Calculated properties

Within HSE06, α-Sr3P2O8 in R-3m is found to have a calculated bandgap of 7.45 eV.